DFT results

Si vacancy near the SiO2/4H-SiC(0001) and (000-1) interfaces, in 4H-SiC, 6.4 Å from C-face SiO2/4H-SiC(000-1) interface 2, site coordinated by 4 C
functional: r2SCAN meta-GGA
remark: one site in one model; the defect moves or rebonds away from this site; the same calculation in HSE06 missed its lab check
thermodynamic transition level ε(+2/+1) relative to the 4H-SiC valence band maximum: 0.90 eV
thermodynamic transition level ε(+1/-1) relative to the 4H-SiC valence band maximum: 1.44 eV

ZnTe, As substitutional on Zn
functional: HSE06 hybrid DFT
remark: a charge may not be stable
luminescence band width at 300 K for capture of a hole by the defect with charge 0: 0.46 eV

*NH3 → *NH2 + *H on C6H6*-precovered Mo(110), 1.1 C6H6* nm⁻², simulation cell of 1.75 nm² in the surface plane
functional: rev-vdW-DF2
N-H separation at the saddle point for the dissociating bond: 1.32 angstrom
ν‡ (magnitude of the imaginary frequency, fixed slab): 1278 cm^-1
Bader charge on the adsorbate in the transition state (net): -0.34 e
ΔE_ZPE‡ for the forward reaction: -0.19 eV

InP(100)-(2×2), ending in P dimers with one H each, etch step *PH + HF(g) → F (on 2 In) + *PH-H (HF splitting its H-F bond), lateral cell area of 1.39 nm²
functional: transition-state theory on r²SCAN+rVV10
remark: not checked against measurements
base-10 logarithm of the forward rate per unoccupied site in s⁻¹, from the gas at 1 Torr, 25 °C: -0.4
base-10 logarithm of the forward rate per unoccupied site in s⁻¹, from the gas at 1 Torr, 250 °C: 0.9
base-10 logarithm of the forward rate per unoccupied site in s⁻¹, from the gas at 1 Torr, 600 °C: 1.7
log10 of the rate coefficient in s⁻¹ for crossing the activation barrier from the adsorbed state, 25 °C: 2.6
log10 of the rate coefficient in s⁻¹ for crossing the activation barrier from the adsorbed state, 250 °C: 6.5
log10 of the rate coefficient in s⁻¹ for crossing the activation barrier from the adsorbed state, 600 °C: 8.5

gaseous NbI4, at 10 Pa with 100 Pa N2 as the bath gas
functional: unimolecular rate theory on CCSD(T)//PBE0-D3(BJ)
remark: the same calculation in ωB97M-V missed its lab check on main-group rates
log10(k_max / s⁻¹) for total one-step unimolecular decomposition at 100 °C, with k_max an upper bound: -21.2
log10(k_max / s⁻¹) for total one-step unimolecular decomposition at 200 °C, with k_max an upper bound: -13.7
log10(k_max / s⁻¹) for total one-step unimolecular decomposition at 300 °C, with k_max an upper bound: -9.0
log10(k_max / s⁻¹) for total one-step unimolecular decomposition at 400 °C, with k_max an upper bound: -5.8
minimum possible temperature for the overall single-step unimolecular decomposition rate to reach 0.01 s⁻¹: 585 °C

amorphous 1:1:2 indium-gallium-zinc oxide, Zn atom (bonded to 4 O; 3.86 Å from the defect) at an O vacancy holding two H (charge +2; as one H on metal and a hydroxyl; the missing O was bonded to 1 In and 3 Zn; nearest metals Zn at 2.0 Å, Zn at 2.0 Å, In at 2.1 Å, Zn at 2.4 Å and Zn at 3.6 Å)
functional: r2SCAN meta-GGA
remark: not checked against measurements; a learned potential made the glass; without the cell's charged background, about 0.2 eV higher per unit of positive charge; with the core hole its sign may differ
initial-state Zn 1s core-level shift (CLS) from the mean Zn binding energy in the defect-free film: 0.63 eV
initial-state Zn 1s core-level binding energy shift relative to the same atom in the defect-free structure: 0.30 eV

(110) face of rutile SnO2 without adsorbates, top Sn atom (originally bonded to 5 O) carrying 1 acac (the surface has 1 H on its O atoms), lateral cell area of 1.29 nm²
functional: r²SCAN+rVV10
remark: sensitive to the slab's thickness
atoms-in-molecules (AIM) Bader charge of Sn: 2.62 e
combined Bader charge of the ligands: -0.65 e
displacement of the Sn atom toward the vacuum: 0.13 angstrom
shortest bond distance from the Sn atom to the surface: 2.04 angstrom
CN of Sn to the surface (remaining bonds, excluding ligands): 5

tungsten adatom defect on an unsupported 2H-WSe2 monolayer with 2% in-plane biaxial tensile strain
functional: HSE06 hybrid DFT
remark: the same atoms are lower as another defect; such values missed their lab check
charge-state transition level (+1/0) referenced to the VBM: 0.40 eV
charge-state transition level (+1/0) under the CBM: 1.39 eV
absolute (+1/0) transition level (vacuum level = 0): -5.16 eV
charge-state transition level (0/-1) referenced to the VBM: 1.47 eV
charge-state transition level (0/-1) under the CBM: 0.32 eV
absolute (0/-1) transition level (vacuum level = 0): -4.09 eV